Simulation summary

Formula	Space group	Method	Remark	Theoretical Eg^dir [eV]
ZrPtS3Te	P3m1	LDA (VWN)	doubtful: the gap is so narrow that the bands may be crossed or inverted	0.569